DFT results

transition-state theory on r2SCAN on r2SCAN+rVV10 geometries predicts that one He atom in bond-switching model of amorphous SiO₂ at normal density (remark: the same calculation in r2SCAN+rVV10 missed its lab check on average over such films; the glass is a bond-switching model; uncertain by an order of magnitude or more; this model of silica is too open, and so too permeable) has a decadic logarithm of the gas permeability coefficient in mol/(m s Pa), low-concentration limit, 25 °C, median of 5 model cells of -15.7, a decadic logarithm of the gas permeability coefficient in mol/(m s Pa), low-concentration limit, 200 °C, median of 5 model cells of -14.7, a decadic logarithm of the gas permeability coefficient in mol/(m s Pa), low-concentration limit, 400 °C, median of 5 model cells of -14.2 and a decadic logarithm of the gas permeability coefficient in mol/(m s Pa), low-concentration limit, 900 °C, median of 5 model cells of -13.6.
r2SCAN ΔSCF gives a Zn atom (neighbours O at 1.95, 1.99, 2.06 and 2.09 Å; nearest metal Zn at 2.89 Å) in amorphous InZnO_x (In/Zn = 1/2) (no defects, quench #1) (remark: not checked against measurements; a learned potential made the glass) a zinc 2p core-level binding energy minus its mean value in the film without defects of 0.35 eV.
harmonic transition-state theory on rev-vdW-DF2 gives the Co(CH₂CHCH₂)(CO)₂* fragmentation step giving Co(CO)₂* + CH₂CHCH₂* on a CoSi(100) slab with an Co/Si mixed termination (remark: this method missed its lab check on barriers) a log₁₀ of the forward rate constant k_f (s⁻¹) at 200 °C of 5.7, a log₁₀ of the forward rate constant k_f (s⁻¹) at 300 °C of 7.1, a log₁₀ of the forward rate constant k_f (s⁻¹) at 400 °C of 8.0 and a log10(k_rev/s⁻¹) at 300 °C, per site at unit coverages of 4.1.
harmonic transition-state theory on RPBE//rev-vdW-DF2 predicts that the reaction Co(acac)* → Co(CH3C(O)CHC(CH2)O)* + H* on Co(0001) (acac: acetylacetonate) has a log₁₀ of the forward rate constant k_f (s⁻¹) at 200 °C of 10.4, a log₁₀ of the forward rate constant k_f (s⁻¹) at 300 °C of 10.9, a log₁₀ of the forward rate constant k_f (s⁻¹) at 400 °C of 11.2 and a log10(k_rev/s⁻¹) at 300 °C, per site at unit coverages of 9.5.
ωB97M-V//ωB97X-D3(BJ) gives the gas-phase dissociation CuCp(SMe2)⁺ → CuCp⁺ + Me2S (remark: not checked against measurements) a dissociation energy at 0 K of 2.21 eV.
ωB97M-V/SMD//B3LYP-D4 predicts that the third transition state in the aqueous cleavage of the Zr-O bond of Zr(OH)3-OSi(OH)3 (a cluster model of a silicate of Zr) by HF with H3O⁺ (3 further explicit waters, etchant at 1 mol/L, its parts already together, a path on which the metal first binds the new group; at this point: Zr-O breaks) has a Zr-O Wiberg bond order (bond to the leaving group) of 0.04, an IAO-derived charge of the zirconium center of 1.90 e and an IAO-derived partial atomic charge on the O being displaced of -0.89 e.
r2SCAN + T-matrix and Boltzmann transport predicts that a Gd atom occupying a Mg lattice site in magnesium oxide (MgO) (charge state +1, free-carrier scattering neglected, defect concentration 1 × 10²⁰ cm⁻³, T = 300 K, RTA) (remark: this method missed its lab check on dopants that give free carriers; the defect's scattering is probably a little low) has a phonon frequency at 50% thermal conductivity accumulation of 6.6 THz and a phonon mean free path at 50% cumulative thermal conductivity of 21 nm.
HSE06 on r2SCAN geometries gives an O atom (neighbours Ga at 1.88 Å (which has 3 O), Ga at 1.91 Å (4 O), Zn at 2.11 Å (4 O); 2.83 Å from the defect) at an O vacancy holding one H (charge 0; as H on metal; the missing O was bonded to 1 Ga and 3 Zn; nearest metals Zn at 2.0 Å, Zn at 2.0 Å, Ga at 2.0 Å, Zn at 2.1 Å and Zn at 3.6 Å) in amorphous Ga-Zn oxide (Ga:Zn = 1:1) (remark: not checked against measurements; a learned potential made the glass; this form is never the stable one in HSE06) a ¹⁷O isotropic hyperfine coupling constant of -101 MHz, a smallest-magnitude principal value of the ¹⁷O hyperfine tensor of -83.0 MHz, an intermediate-magnitude principal component of the oxygen-17 hyperfine interaction of -83.0 MHz and a ¹⁷O HFC tensor principal value of greatest magnitude of -135 MHz.
HSE06 on r2SCAN geometries gives a Zn atom (bonded to 4 O; 3.85 Å from the defect) at an O vacancy (charge +2; the missing O was bonded to 1 In, 1 Ga and 1 Zn; nearest metals Zn at 2.1 Å, Ga at 2.4 Å, In at 2.5 Å, In at 3.0 Å and Zn at 3.0 Å) in amorphous mixed oxide of indium, gallium and zinc in the atomic proportions 4:2:3 (remark: such values missed their lab check; a learned potential made the glass) a ⁶⁷Zn NQCC (C_Q) of 21.2 MHz.
dielectric-dependent range-separated hybrid r2SCAN gives an adatom of Si on free-standing monolayer 2H-MoSe2 (remark: the defect holds the carrier little better than the perfect sheet does; the same atoms are lower as another defect; such values missed their lab check) a transition level ε(0/−) measured from the VBM of 2.46 eV, a transition level ε(0/−) measured down from the CBM of -0.02 eV and a (0/-1) charge transition level relative to the vacuum level of -3.53 eV.
PBEsol on r2SCAN geometries gives Li_i in amorphous TiO₂ (Fermi energy at midgap) (remark: not checked against measurements; a learned potential made the glass) an equilibrium charge state of 1 e.
HSE06 on r2SCAN geometries predicts that an In atom (neighbours O at 2.01, 2.11, 2.11 and 2.19 Å; nearest metal In at 3.05 Å; 2.18 Å from the defect) with the most spin in its sphere at an O vacancy (charge +1; the missing O was bonded to 4 In; nearest metals In at 2.2 Å, In at 2.2 Å, In at 2.3 Å, In at 2.3 Å and In at 3.4 Å) in amorphous In-Ga-Zn oxide (In:Ga:Zn = 10:1:1) (remark: a learned potential made the glass; it may ionize in a larger cell; this form is never the stable one in HSE06) has a s-orbital spin population in the atom's PAW sphere of 0.057 electrons, a n_p↑ − n_p↓ within the atomic PAW sphere of 0.042 electrons and a spin-up minus spin-down d occupation in the atom's PAW sphere of 0.007 electrons.